Relaxed structures from a DFT study of Ga on Si's site near the interface of amorphous SiO2 on amorphous InGaZnO4

They can include metastable forms and reference structures, such as a clean host or a free molecule. Learned potentials proposed many of the starting structures, and made any amorphous part.

A periodic cell (Ga21In20O150Si34Zn20, charge +1), relaxed in r2SCAN:
245
Lattice="11 0 0 0 11 0 0 0 26.3236" pbc="T T T"
Si 9.364 10.076 0.095
O 4.736 10.272 0.091
O 6.857 4.681 0.191
O 7.682 9.917 0.198
O 9.828 0.544 0.459
O 1.565 7.472 0.517
O 6.821 1.786 0.585
Zn 8.807 2.095 0.569
Zn 0.42 5.83 0.6
O 2.114 2.469 0.739
O 4.422 3.973 0.653
Ga 6.313 0.085 0.761
O 2.089 10.375 0.837
In 5.349 5.88 0.98
O 9.527 6.095 1.05
O 6.511 7.629 1.218
O 10.039 9.039 1.181
In 8.524 7.665 1.825
Ga 0.963 8.752 1.871
Zn 2.966 3.904 1.984
O 9.101 3.225 2.144
In 1.894 0.994 2.201
O 1.068 4.743 2.198
O 6.055 10.723 2.537
Zn 4.632 9.35 2.67
O 4.328 5.496 2.793
O 2.784 8.47 2.848
Ga 10.714 3.615 2.873
O 0.089 7.512 3.109
O 5.999 2.867 3.206
O 0.754 10.259 3.155
Zn 7.849 2.466 3.334
O 3.517 10.945 3.342
O 0.476 2.03 3.372
O 3.144 2.556 3.454
O 8.184 8.554 3.681
Ga 5.565 4.544 3.819
Zn 3.699 7.032 3.836
Zn 0.857 5.91 3.877
Zn 7.429 10.292 3.879
In 5.042 1.208 4.013
O 7.038 5.645 3.954
O 8.55 0.869 4.216
Ga 2.266 9.839 4.157
O 5.176 8.257 4.334
O 10.395 4.532 4.517
In 10.64 0.613 4.656
In 9.994 8.162 4.749
Zn 6.867 7.412 4.901
O 2.424 6.152 4.986
Ga 2.553 2.21 5.17
O 6.209 10.917 5.313
O 1.736 0.565 5.428
In 8.435 4.931 5.367
O 4.78 4.587 5.49
O 7.287 3.18 5.639
O 2.642 9.015 5.726
O 10.492 9.854 5.752
O 4.245 1.861 5.926
O 8.62 6.961 5.863
Zn 5.071 9.336 6
O 0.191 7.033 6.127
In 7.898 1.245 6.343
O 10.096 1.864 6.332
O 1.879 3.551 6.31
Zn 10.882 3.666 6.341
Ga 3.174 4.977 6.32
Ga 1.905 7.513 6.512
Ga 5.672 3.536 6.763
O 6.248 7.959 6.971
O 9.453 4.781 7.308
In 2.025 10.493 7.262
O 3.026 6.398 7.471
Ga 9.992 6.645 7.509
O 6.141 1.847 7.64
Zn 10.025 9.846 7.621
O 4.276 10.153 7.578
O 8.154 10.561 7.556
Ga 4.519 0.981 7.665
O 6.585 4.934 7.726
O 4.012 3.901 7.915
Ga 7.526 8.864 7.928
O 1.579 8.646 8.206
O 2.76 1.251 8.263
Zn 10.353 1.67 8.34
O 9.223 8.15 8.308
Ga 2.395 3.038 8.443
Zn 5.675 6.626 8.389
O 0.312 0.007 8.466
O 8.506 2.241 8.493
Ga 7.977 4.048 8.615
O 0.557 3.25 8.755
O 0.358 6.174 8.783
Ga 6.848 1.455 9.419
In 2.285 6.964 9.408
O 4.355 7.636 9.501
O 6.849 9.072 9.644
O 5.062 0.701 9.712
Ga 10.777 4.686 9.655
Zn 4.854 4.119 9.827
In 4.77 9.61 9.768
O 8.945 4.921 9.949
Zn 0.917 9.627 9.949
O 6.637 3.285 9.956
O 3.14 3.052 10.245
O 6.265 6.093 10.445
O 3.469 5.572 10.582
O 2.829 10.113 10.726
O 10.324 10.329 10.825
O 7.698 0.689 10.889
In 3.129 1.125 10.914
In 8.388 9.573 10.928
O 1.365 8.022 11.085
Ga 7.918 5.867 11.223
O 0.533 4.982 11.322
Ga 4.763 6.739 11.325
O 9.787 2.532 11.401
Zn 2.365 4.271 11.523
O 8.945 7.333 11.667
Ga 10.578 0.902 11.797
In 7.765 2.689 11.81
O 1.273 1.601 11.934
O 4.753 8.513 12.041
O 5.733 2.512 12.369
In 0.145 6.911 12.355
Zn 10.597 3.842 12.614
O 7.616 4.663 12.593
In 2.686 8.96 12.723
O 7.577 9.474 12.861
O 3.606 1.089 13.004
O 4.556 5.718 13.066
O 9.904 0.054 13.362
O 2.183 6.876 13.37
Si 5.093 1.51 13.512
O 2.434 4.17 13.451
Ga 5.735 9.184 13.542
O 10.236 5.505 13.636
Zn 8.511 7.891 13.585
O 5.926 0.123 13.665
Zn 7.903 0.217 13.706
O 10.406 8.405 13.682
O 1.352 10.203 13.742
In 5.95 4.241 13.87
Si 3.1 5.625 13.886
In 1.893 2.003 13.956
O 8.204 2.104 13.994
O 10.845 2.673 14.127
Si 10.82 9.906 14.13
O 6.615 7.714 14.363
O 4.055 9.216 14.506
O 5.065 2.544 14.735
Si 9.453 2.552 14.967
Si 9.755 5.46 15.183
O 8.639 6.655 15.378
O 9.077 4.035 15.511
O 6.361 5.27 15.532
O 3.415 5.654 15.468
Si 6.982 6.715 15.61
O 10.342 10.051 15.682
O 2.149 2.01 15.924
O 0.022 5.7 16.131
Si 4.028 9.674 16.087
O 9.696 1.556 16.206
O 5.364 10.561 16.275
O 2.722 10.51 16.509
O 7.878 10.758 16.458
Si 9.48 0.016 16.652
O 4.388 3.714 16.991
Si 3.579 5.092 16.988
O 6.62 7.404 17.014
Si 2.46 1.008 17.125
O 4.179 8.423 17.082
Si 6.493 0.161 17.246
O 6.29 1.763 17.369
O 2.082 4.91 17.592
Si 0.578 5.502 17.629
Si 4.952 2.529 17.913
O 4.448 6.072 17.948
Si 5.231 7.474 17.863
O 3.771 1.423 18.001
O 1.226 0.984 18.161
O 9.912 10.773 18.176
O 0.599 6.984 18.28
O 10.588 4.54 18.477
O 6.454 10.508 18.724
Si 10.906 0.734 19.037
O 10.048 2.081 19.295
O 5.72 8.04 19.301
O 5.353 3.155 19.352
O 2.622 8.062 19.631
Si 1.156 7.374 19.733
Si 10.345 3.59 19.767
Si 5.878 9.556 19.897
O 0.315 0.055 20.432
O 3.133 4.103 20.381
O 4.364 9.928 20.352
O 0.167 8.426 20.458
Si 4.71 3.888 20.628
O 1.28 6.034 20.62
O 0.679 3.498 20.665
O 9.143 4.169 20.705
O 5.308 5.38 20.882
Si 3.341 8.802 20.891
Si 1.777 4.578 21.091
O 6.776 9.649 21.227
Si 0.617 9.74 21.306
O 2.181 9.576 21.707
O 4.048 7.641 21.791
O 4.939 2.993 21.941
Si 5.027 6.393 22.111
Si 8.8 3.971 22.278
O 7.526 3.017 22.446
O 6.469 6.973 22.51
O 6.082 0.792 22.616
O 1.944 4.656 22.692
O 10.816 9.834 22.682
Si 6.752 10.335 22.719
Si 6.091 2.379 22.899
O 8.922 8.014 22.879
O 10.137 3.429 23.017
O 8.502 5.387 23.072
O 8.319 10.575 23.106
Si 7.862 6.874 23.279
O 4.382 5.526 23.352
Si 9.446 9.468 23.405
O 6.038 9.424 23.831
Si 2.933 5.017 23.903
O 5.749 2.708 24.415
Si 10.531 3.443 24.589
O 2.34 6.308 24.714
O 0.706 2.361 24.83
O 2.966 3.656 24.811
O 7.601 6.962 24.893
O 9.76 9.447 24.985
O 2.799 9.075 25.058
O 2.946 0.886 25.154
O 10.841 4.93 25.221
O 9.095 3.159 25.34
Si 2.212 2.339 25.443
In 6.139 8.459 25.597
In 8.649 5.243 25.726
Si 2.736 7.555 25.674
Si 3.136 10.439 25.907
Ga 5.869 3.172 26.125
O 4.293 7.295 26.133

A periodic cell (Ga21In20O150Si34Zn20, net moment 1 μB), relaxed in r2SCAN:
245
Lattice="11 0 0 0 11 0 0 0 26.3236" pbc="T T T"
Si 9.382 10.068 0.091
O 4.764 10.291 0.051
O 6.846 4.685 0.193
O 7.695 9.924 0.195
O 9.867 0.534 0.403
Zn 8.845 2.079 0.53
O 1.567 7.479 0.517
O 6.846 1.786 0.597
Zn 0.425 5.828 0.601
O 2.106 2.478 0.742
O 4.42 3.953 0.653
Ga 6.325 0.084 0.767
O 2.128 10.396 0.839
In 5.358 5.89 0.995
O 9.537 6.093 1.053
O 6.547 7.617 1.206
O 10.048 9.036 1.184
In 8.555 7.659 1.852
Ga 0.953 8.736 1.897
Zn 2.947 3.913 2.006
O 9.112 3.231 2.096
In 1.896 0.996 2.206
O 1.065 4.75 2.203
O 6.043 10.721 2.533
Zn 4.617 9.355 2.708
O 4.32 5.48 2.783
Ga 10.705 3.613 2.863
O 2.755 8.468 2.855
O 0.051 7.505 3.117
O 0.745 10.263 3.147
Zn 7.841 2.443 3.243
O 5.991 2.864 3.192
O 0.478 2.036 3.373
O 3.509 10.945 3.361
O 3.142 2.558 3.456
O 8.169 8.553 3.688
Ga 5.559 4.534 3.827
Zn 3.678 7.026 3.837
O 7.026 5.641 3.94
Zn 0.827 5.91 3.9
Zn 7.419 10.294 3.882
In 5.036 1.211 4.026
O 8.538 0.88 4.183
Ga 2.246 9.848 4.169
O 5.153 8.247 4.332
O 10.375 4.527 4.507
In 10.619 0.62 4.651
In 9.971 8.159 4.77
Zn 6.849 7.406 4.903
O 2.41 6.141 4.981
Ga 2.532 2.206 5.167
O 6.203 10.926 5.315
O 1.716 0.561 5.425
In 8.418 4.92 5.36
O 4.764 4.588 5.49
O 7.251 3.19 5.651
O 2.615 9.011 5.729
O 10.474 9.86 5.748
O 4.223 1.861 5.927
O 8.605 6.945 5.866
Zn 5.065 9.337 6.002
O 0.181 7.02 6.127
In 7.88 1.252 6.327
O 10.069 1.867 6.316
O 1.857 3.549 6.301
Zn 10.861 3.657 6.342
Ga 3.153 4.973 6.318
Ga 1.886 7.517 6.531
Ga 5.653 3.541 6.774
O 6.231 7.959 6.977
O 9.434 4.774 7.306
In 2 10.491 7.267
O 3.004 6.387 7.475
Ga 9.972 6.638 7.504
O 8.136 10.564 7.543
O 6.117 1.846 7.64
Zn 10.009 9.854 7.625
O 4.25 10.153 7.58
Ga 4.497 0.979 7.665
O 6.563 4.937 7.739
O 3.99 3.898 7.914
Ga 7.513 8.867 7.921
O 1.569 8.633 8.206
O 2.741 1.252 8.26
Zn 10.333 1.665 8.335
O 9.209 8.149 8.298
Ga 2.376 3.034 8.447
Zn 5.673 6.633 8.398
O 0.3 0.006 8.459
O 8.482 2.239 8.487
Ga 7.961 4.043 8.614
O 0.541 3.25 8.751
O 0.338 6.173 8.786
Ga 6.831 1.458 9.413
In 2.272 6.959 9.415
O 4.343 7.634 9.506
O 6.833 9.077 9.637
O 5.041 0.704 9.713
Ga 10.765 4.683 9.658
Zn 4.835 4.112 9.827
In 4.753 9.612 9.753
O 6.615 3.288 9.958
O 8.934 4.909 9.95
Zn 0.907 9.629 9.96
O 3.121 3.047 10.248
O 6.27 6.11 10.453
O 3.47 5.564 10.587
O 2.824 10.109 10.734
O 10.306 10.323 10.837
O 7.673 0.694 10.882
In 3.121 1.12 10.922
In 8.363 9.601 10.922
O 1.369 8.01 11.096
Ga 7.919 5.861 11.228
O 0.53 4.977 11.322
Ga 4.761 6.738 11.325
O 9.777 2.525 11.41
Zn 2.358 4.269 11.53
O 8.956 7.318 11.67
Ga 10.565 0.893 11.802
In 7.754 2.678 11.804
O 1.263 1.589 11.941
O 4.747 8.505 12.048
O 5.723 2.517 12.38
In 0.135 6.905 12.352
Zn 10.587 3.834 12.614
O 7.615 4.654 12.594
In 2.682 8.945 12.722
O 7.569 9.472 12.851
O 3.599 1.096 13.014
O 4.557 5.714 13.073
O 9.914 0.057 13.386
O 2.18 6.866 13.384
Si 5.089 1.508 13.521
O 2.438 4.161 13.459
Ga 5.742 9.181 13.536
O 10.234 5.498 13.642
Zn 8.512 7.895 13.57
O 5.918 0.121 13.669
Zn 7.901 0.214 13.708
O 10.409 8.399 13.692
O 1.362 10.19 13.756
In 5.955 4.236 13.874
Si 3.101 5.618 13.89
In 1.883 1.993 13.961
O 8.204 2.105 13.999
O 10.848 2.677 14.141
Si 10.826 9.9 14.136
O 6.621 7.72 14.38
O 4.06 9.206 14.511
O 5.074 2.538 14.749
Si 9.452 2.548 14.97
Si 9.756 5.454 15.187
O 8.645 6.648 15.395
O 9.082 4.029 15.527
O 6.362 5.269 15.536
O 3.418 5.645 15.475
Si 6.989 6.711 15.612
O 10.357 10.041 15.695
O 2.146 1.994 15.93
O 0.03 5.694 16.132
Si 4.035 9.662 16.086
O 9.694 1.55 16.212
O 5.368 10.555 16.282
O 2.729 10.495 16.52
O 7.885 10.745 16.466
Si 9.487 0.008 16.653
O 4.389 3.705 17.002
Si 3.587 5.085 16.992
O 6.633 7.391 17.027
Si 2.466 0.994 17.126
O 4.191 8.415 17.087
Si 6.499 0.153 17.247
O 6.297 1.754 17.376
O 2.09 4.907 17.602
Si 0.585 5.494 17.627
Si 4.956 2.517 17.916
Si 5.241 7.464 17.865
O 3.777 1.41 18.006
O 4.454 6.065 17.956
O 1.24 0.962 18.176
O 9.915 10.764 18.18
O 0.601 6.975 18.285
O 10.597 4.531 18.476
O 6.46 10.5 18.727
Si 10.914 0.719 19.039
O 10.062 2.07 19.296
O 5.723 8.032 19.307
O 5.358 3.138 19.358
O 2.626 8.063 19.627
Si 1.164 7.366 19.734
Si 10.353 3.58 19.764
Si 5.887 9.548 19.898
O 0.31 0.042 20.441
O 3.138 4.08 20.392
O 4.373 9.923 20.358
O 0.174 8.413 20.465
Si 4.717 3.872 20.634
O 1.301 6.029 20.622
O 0.683 3.497 20.669
O 9.143 4.152 20.692
O 5.307 5.367 20.881
Si 3.347 8.796 20.889
Si 1.786 4.57 21.099
O 6.789 9.646 21.224
Si 0.621 9.728 21.312
O 2.188 9.571 21.706
O 4.048 7.63 21.786
O 4.951 2.982 21.948
Si 5.032 6.385 22.107
Si 8.808 3.963 22.268
O 7.539 3.002 22.445
O 6.473 6.969 22.494
O 6.095 0.781 22.625
O 1.954 4.654 22.7
O 10.828 9.815 22.693
Si 6.768 10.325 22.721
Si 6.105 2.368 22.906
O 8.922 8.005 22.861
O 10.153 3.441 23.002
O 8.502 5.385 23.037
O 8.336 10.567 23.104
Si 7.865 6.864 23.266
O 4.391 5.524 23.352
Si 9.452 9.449 23.408
O 6.061 9.401 23.824
Si 2.938 5.03 23.912
O 5.762 2.702 24.42
Si 10.537 3.464 24.579
O 2.354 6.333 24.705
O 0.714 2.381 24.817
O 2.977 3.679 24.834
O 7.603 6.943 24.878
O 9.755 9.4 24.986
O 2.954 0.906 25.145
O 2.811 9.088 25.06
O 10.856 4.943 25.215
O 9.09 3.177 25.308
Si 2.211 2.352 25.449
In 6.164 8.462 25.606
In 8.652 5.242 25.746
Si 2.744 7.571 25.682
Si 3.157 10.459 25.902
Ga 5.892 3.163 26.13
O 4.298 7.303 26.147

A periodic cell (Ga21In20O150Si34Zn20, charge -1), relaxed in r2SCAN:
245
Lattice="11 0 0 0 11 0 0 0 26.3236" pbc="T T T"
O 4.768 10.298 0.046
Si 9.376 10.066 0.102
O 6.87 4.689 0.185
O 7.69 9.928 0.2
O 9.858 0.535 0.4
Zn 8.834 2.083 0.513
O 1.572 7.485 0.529
O 6.84 1.797 0.612
Zn 0.446 5.819 0.6
O 2.101 2.474 0.723
O 4.436 3.985 0.672
Ga 6.322 0.094 0.772
O 2.137 10.403 0.842
In 5.358 5.866 1.01
O 9.561 6.1 1.049
O 6.56 7.6 1.215
O 10.044 9.038 1.194
In 8.562 7.645 1.865
Ga 0.955 8.738 1.911
Zn 2.985 3.912 1.976
O 9.127 3.241 2.075
In 1.907 1.008 2.206
O 1.08 4.751 2.202
O 6.044 10.72 2.537
Zn 4.617 9.358 2.724
O 4.325 5.513 2.822
Ga 10.714 3.62 2.856
O 2.751 8.477 2.869
O 0.052 7.507 3.127
O 0.746 10.272 3.147
Zn 7.847 2.445 3.206
O 6.005 2.87 3.228
O 0.482 2.042 3.369
O 3.513 10.951 3.369
O 3.143 2.561 3.453
O 8.172 8.556 3.694
Ga 5.556 4.545 3.836
Zn 0.847 5.911 3.891
Zn 3.679 7.04 3.858
Zn 7.425 10.3 3.884
In 5.04 1.219 4.035
O 7.033 5.646 3.95
O 8.538 0.893 4.169
Ga 2.244 9.863 4.178
O 5.156 8.267 4.351
O 10.38 4.536 4.502
In 10.615 0.63 4.645
In 9.973 8.16 4.782
Zn 6.848 7.411 4.909
O 2.405 6.153 5.005
Ga 2.531 2.21 5.163
O 6.218 10.94 5.322
O 1.711 0.566 5.425
In 8.426 4.926 5.366
O 4.767 4.59 5.507
O 7.261 3.21 5.691
O 2.601 9.021 5.738
O 10.451 9.874 5.747
O 4.213 1.855 5.93
O 8.604 6.95 5.878
Zn 5.08 9.355 6.013
O 0.18 7.038 6.149
In 7.888 1.266 6.326
O 10.073 1.878 6.307
O 1.859 3.553 6.302
Zn 10.864 3.663 6.335
Ga 3.153 4.976 6.328
Ga 1.89 7.521 6.545
Ga 5.665 3.558 6.793
O 6.232 7.966 6.99
O 9.446 4.782 7.316
In 1.993 10.499 7.273
O 3.003 6.385 7.492
Ga 9.973 6.648 7.519
O 6.113 1.853 7.643
Zn 10.005 9.869 7.63
O 4.25 10.16 7.586
O 8.129 10.576 7.556
Ga 4.493 0.988 7.668
O 6.569 4.956 7.757
O 3.992 3.898 7.93
Ga 7.514 8.874 7.927
O 1.585 8.637 8.221
O 2.74 1.256 8.266
Zn 10.339 1.673 8.334
O 9.21 8.161 8.309
Zn 5.682 6.642 8.417
O 0.3 0.011 8.462
O 8.485 2.244 8.481
Ga 2.381 3.035 8.464
Ga 7.967 4.046 8.62
O 0.548 3.257 8.765
O 0.337 6.186 8.807
Ga 6.84 1.461 9.407
In 2.278 6.965 9.429
O 4.349 7.637 9.522
O 6.832 9.075 9.644
O 5.042 0.71 9.717
Ga 10.77 4.689 9.666
Zn 4.841 4.108 9.846
In 4.753 9.62 9.751
O 6.622 3.295 9.954
O 8.939 4.905 9.962
Zn 0.919 9.641 9.972
O 3.124 3.048 10.265
O 6.279 6.115 10.474
O 3.477 5.566 10.604
O 2.835 10.118 10.752
O 7.679 0.694 10.869
In 8.366 9.627 10.912
O 10.318 10.32 10.866
In 3.146 1.127 10.956
O 1.381 8.01 11.113
Ga 7.924 5.848 11.249
O 0.533 4.974 11.335
Ga 4.769 6.738 11.344
O 9.767 2.517 11.432
Zn 2.361 4.272 11.546
O 8.969 7.3 11.683
Ga 10.573 0.894 11.82
In 7.734 2.667 11.806
O 1.271 1.595 11.962
O 4.751 8.504 12.063
O 5.712 2.504 12.369
In 0.135 6.907 12.357
Zn 10.573 3.833 12.619
O 7.613 4.64 12.612
In 2.688 8.945 12.729
O 7.577 9.476 12.841
O 3.602 1.097 13.048
O 4.566 5.716 13.094
O 9.925 0.062 13.412
O 2.184 6.868 13.402
Si 5.1 1.525 13.542
O 2.448 4.167 13.477
Ga 5.752 9.194 13.537
O 10.234 5.497 13.65
Zn 8.514 7.901 13.563
O 5.926 0.125 13.673
Zn 7.907 0.217 13.7
O 10.411 8.397 13.71
O 1.37 10.178 13.776
In 5.948 4.205 13.9
Si 3.11 5.624 13.905
In 1.896 2.012 13.981
O 8.211 2.104 14.017
O 10.856 2.686 14.155
Si 10.833 9.897 14.152
O 6.636 7.739 14.393
O 4.072 9.212 14.522
O 5.082 2.517 14.791
Si 9.46 2.548 14.98
Si 9.757 5.453 15.193
O 8.65 6.647 15.413
O 9.088 4.028 15.545
O 6.359 5.282 15.541
O 3.417 5.657 15.493
Si 6.995 6.718 15.617
O 10.367 10.037 15.715
O 2.11 2.005 15.961
O 0.039 5.696 16.131
Si 4.048 9.676 16.091
O 9.708 1.552 16.225
O 5.381 10.566 16.297
O 2.742 10.509 16.522
O 7.897 10.751 16.49
Si 9.499 0.011 16.665
O 4.389 3.723 17.03
Si 3.591 5.102 17.009
O 6.641 7.399 17.035
Si 2.472 1.002 17.139
O 4.2 8.431 17.098
Si 6.51 0.166 17.261
O 6.313 1.767 17.396
O 2.093 4.93 17.623
Si 0.587 5.514 17.628
Si 4.966 2.528 17.924
Si 5.251 7.479 17.872
O 3.789 1.418 18.009
O 4.457 6.084 17.971
O 1.267 0.945 18.215
O 9.929 10.77 18.195
O 0.597 7.004 18.27
O 10.595 4.556 18.481
O 6.468 10.514 18.743
Si 10.924 0.726 19.055
O 10.079 2.085 19.289
O 5.733 8.046 19.316
O 5.364 3.137 19.374
O 2.627 8.09 19.617
Si 1.167 7.39 19.718
Si 10.358 3.596 19.763
Si 5.894 9.56 19.91
O 3.146 4.083 20.405
O 4.379 9.934 20.368
O 0.293 0.057 20.47
O 0.177 8.428 20.461
Si 4.725 3.872 20.649
O 1.31 6.043 20.586
O 0.69 3.517 20.665
O 9.142 4.155 20.688
O 5.316 5.369 20.888
Si 3.351 8.806 20.889
Si 1.791 4.593 21.093
O 6.793 9.654 21.237
Si 0.621 9.736 21.324
O 2.191 9.58 21.706
O 4.046 7.631 21.776
O 4.957 2.984 21.965
Si 5.031 6.388 22.113
Si 8.81 3.968 22.268
O 7.543 3.003 22.442
O 6.469 6.977 22.502
O 6.102 0.785 22.641
O 1.94 4.714 22.688
O 10.838 9.802 22.71
Si 6.777 10.329 22.737
Si 6.113 2.373 22.928
O 8.921 8.01 22.857
O 10.161 3.449 22.992
O 8.502 5.393 23.023
O 8.349 10.574 23.105
Si 7.865 6.869 23.271
O 4.385 5.528 23.351
Si 9.454 9.447 23.419
O 6.081 9.399 23.839
Si 2.932 5.029 23.914
O 5.785 2.704 24.44
Si 10.54 3.455 24.574
O 2.366 6.324 24.733
O 0.704 2.357 24.805
O 2.956 3.65 24.776
O 7.617 6.949 24.879
O 9.748 9.392 24.997
O 2.951 0.896 25.13
O 2.813 9.085 25.064
O 10.87 4.929 25.215
O 9.091 3.171 25.288
Si 2.208 2.343 25.431
In 6.171 8.455 25.627
Si 2.755 7.572 25.7
In 8.665 5.237 25.755
Si 3.161 10.459 25.902
Ga 5.862 3.186 26.161
O 4.309 7.315 26.165

A periodic cell (Ga21In20O150Si34Zn20, net moment 1 μB), relaxed in r2SCAN:
245
Lattice="11 0 0 0 11 0 0 0 26.3236" pbc="T T T"
Si 9.355 10.034 0.022
O 9.899 0.51 0.164
O 7.67 9.913 0.178
O 1.536 7.541 0.493
O 7.048 1.728 0.632
O 3.381 4.97 0.565
Ga 6.299 0.109 0.741
Zn 0.404 5.897 0.678
O 2.216 2.498 0.787
In 5.254 5.888 0.825
Zn 9.075 1.97 0.869
O 2.141 10.447 0.854
O 6.597 7.496 1.069
O 9.503 6.141 1.189
O 10.015 9.082 1.183
In 8.511 7.745 1.906
Ga 0.958 8.781 1.902
Zn 2.769 4.014 2.127
In 1.905 1.036 2.237
O 9.019 3.3 2.2
O 0.929 4.816 2.285
O 6.02 10.721 2.499
O 4.412 5.517 2.738
Zn 4.588 9.398 2.738
O 2.757 8.505 2.851
Ga 10.625 3.673 2.969
O 5.939 2.897 3.144
O 0.05 7.573 3.144
O 0.747 10.298 3.151
O 0.352 2.023 3.261
O 3.501 10.999 3.384
Zn 7.794 2.532 3.464
O 3.056 2.63 3.489
O 8.145 8.601 3.737
Ga 5.592 4.576 3.815
Zn 3.691 7.036 3.796
Zn 7.383 10.339 3.892
In 5.034 1.252 4.031
O 7.057 5.671 4.002
Zn 0.763 5.976 4.005
O 8.542 0.879 4.205
Ga 2.239 9.879 4.177
O 5.149 8.269 4.326
O 10.34 4.558 4.605
In 10.627 0.653 4.672
In 9.967 8.217 4.802
Zn 6.836 7.434 4.948
O 2.436 6.16 4.955
Ga 2.557 2.25 5.226
O 6.169 10.954 5.309
O 1.723 0.614 5.422
O 4.776 4.608 5.473
In 8.378 4.968 5.483
O 7.267 3.161 5.565
O 2.628 9.049 5.728
O 10.548 9.888 5.783
O 4.259 1.919 5.937
O 8.626 7.006 5.918
Zn 5.046 9.351 6.003
O 0.208 7.028 6.114
O 10.088 1.888 6.329
O 1.873 3.598 6.334
Ga 3.173 5.018 6.306
In 7.912 1.26 6.362
Zn 10.868 3.678 6.413
Ga 1.903 7.559 6.542
Ga 5.633 3.523 6.752
O 6.227 7.958 6.975
In 1.986 10.518 7.27
O 9.454 4.804 7.354
O 3.028 6.421 7.464
Ga 10.004 6.673 7.521
O 8.148 10.533 7.501
O 6.136 1.85 7.629
O 4.244 10.162 7.585
Ga 4.512 0.98 7.69
O 6.623 4.927 7.652
Zn 10.024 9.873 7.659
O 4.021 3.93 7.922
Ga 7.527 8.847 7.921
O 2.746 1.288 8.212
O 1.574 8.644 8.196
O 9.232 8.166 8.333
Zn 10.348 1.677 8.373
Ga 2.393 3.064 8.445
Zn 5.678 6.613 8.386
O 0.316 0.025 8.486
O 8.487 2.239 8.47
Ga 7.955 4.04 8.642
O 0.55 3.274 8.745
O 0.362 6.187 8.789
Ga 6.831 1.466 9.416
In 2.287 6.976 9.417
O 4.357 7.629 9.498
O 6.838 9.08 9.629
O 5.036 0.715 9.692
Ga 10.766 4.702 9.656
In 4.761 9.611 9.757
O 6.62 3.301 9.94
Zn 4.836 4.106 9.858
O 8.939 4.904 9.965
Zn 0.918 9.647 9.985
O 3.122 3.043 10.244
O 6.273 6.09 10.432
O 3.467 5.563 10.583
O 2.838 10.116 10.729
O 7.673 0.685 10.856
In 8.362 9.615 10.925
O 10.308 10.316 10.862
In 3.128 1.126 10.95
O 1.38 8.009 11.099
Ga 7.913 5.84 11.246
O 0.528 4.974 11.321
Ga 4.77 6.727 11.319
O 9.761 2.508 11.417
Zn 2.35 4.267 11.525
O 8.955 7.296 11.672
Ga 10.562 0.886 11.824
In 7.734 2.643 11.825
O 1.26 1.594 11.949
O 4.755 8.499 12.029
O 5.698 2.481 12.34
In 0.134 6.901 12.35
Zn 10.575 3.823 12.604
O 7.593 4.627 12.598
In 2.687 8.933 12.719
O 7.582 9.467 12.855
O 3.59 1.077 13.031
O 4.559 5.701 13.061
O 9.916 0.051 13.412
O 2.18 6.854 13.381
Si 5.091 1.504 13.519
O 2.442 4.149 13.451
Ga 5.75 9.174 13.518
O 10.232 5.485 13.636
Zn 8.515 7.883 13.561
O 5.916 0.106 13.654
O 10.413 8.387 13.699
O 1.366 10.175 13.75
Zn 7.897 0.191 13.762
In 5.928 4.188 13.883
Si 3.105 5.606 13.877
In 1.889 1.996 13.974
O 8.204 2.091 14.012
O 10.849 2.673 14.138
Si 10.834 9.887 14.141
O 6.613 7.693 14.346
O 4.062 9.181 14.492
O 5.074 2.496 14.767
Si 9.457 2.539 14.971
Si 9.751 5.443 15.178
O 8.638 6.635 15.383
O 9.086 4.018 15.534
O 6.357 5.248 15.526
O 3.422 5.62 15.461
Si 6.981 6.691 15.582
O 10.38 10.026 15.708
O 2.088 1.973 15.955
O 0.024 5.691 16.125
Si 4.03 9.637 16.064
O 9.705 1.541 16.215
O 5.369 10.519 16.267
O 7.89 10.738 16.42
O 2.728 10.474 16.494
Si 9.493 10.997 16.643
O 4.377 3.67 16.999
Si 3.585 5.052 16.973
O 6.619 7.385 16.989
Si 2.451 0.96 17.124
O 4.17 8.386 17.065
Si 6.505 0.119 17.221
O 6.295 1.715 17.39
O 2.088 4.886 17.585
Si 0.592 5.487 17.612
Si 5.229 7.43 17.824
Si 4.946 2.48 17.904
O 4.452 6.029 17.935
O 3.768 1.373 17.998
O 1.247 0.885 18.201
O 9.885 10.754 18.183
O 0.615 6.967 18.272
O 10.617 4.526 18.48
O 6.491 10.433 18.687
Si 10.9 0.691 19.042
O 10.079 2.065 19.28
O 5.711 7.968 19.275
O 5.335 3.108 19.354
O 2.64 8.056 19.609
Si 1.179 7.36 19.719
Si 10.369 3.568 19.755
Si 5.925 9.474 19.853
O 3.106 4.061 20.383
O 0.192 8.41 20.45
O 4.433 9.883 20.36
O 0.253 0.036 20.468
Si 4.681 3.846 20.617
O 1.302 6.026 20.617
O 0.661 3.491 20.715
O 9.159 4.142 20.682
O 5.279 5.331 20.894
Si 3.364 8.789 20.87
Si 1.771 4.57 21.11
O 6.877 9.504 21.147
Si 0.633 9.719 21.307
O 2.211 9.601 21.662
O 4.011 7.604 21.783
O 4.897 2.943 21.936
Si 5.002 6.368 22.104
Si 8.774 3.951 22.235
O 6.145 0.701 22.302
O 7.507 2.979 22.344
O 6.441 6.973 22.462
Si 6.816 10.264 22.596
Si 6.11 2.243 22.733
O 1.944 4.659 22.71
O 10.87 9.755 22.711
O 8.924 7.968 22.772
O 8.44 5.363 22.981
O 8.369 10.535 23.03
O 10.03 3.391 23.103
Si 7.847 6.854 23.198
O 4.382 5.522 23.373
Si 9.46 9.393 23.36
O 6.072 9.443 23.75
Si 2.91 5.078 23.927
O 5.872 2.369 24.317
O 2.308 6.421 24.636
Si 10.359 3.493 24.682
O 7.592 6.989 24.807
O 2.953 3.726 24.864
O 0.603 2.516 25.007
O 2.728 9.171 25.031
O 9.688 9.284 24.95
O 2.826 0.958 25.101
O 10.62 4.986 25.3
O 8.876 3.174 25.44
Si 2.165 2.415 25.496
In 6.147 8.514 25.542
Ga 6.892 2.944 25.628
Si 2.709 7.643 25.641
In 8.558 5.445 25.882
Si 3.112 10.529 25.872
O 4.296 7.46 26.052
O 6.67 4.633 26.266
O 4.744 10.398 26.282
